Computed values

NbV$_2$RuN$_4$ (space group P3m1); AM05; density of states within about 0.2 eV of the Fermi energy: 0.557 states/eV per atom
InB$_3$Sb$_4$ (space group P$\bar{4}$m2); DFT (r2SCAN); density of states within about 0.2 eV of the Fermi energy: 0.079 states/eV per atom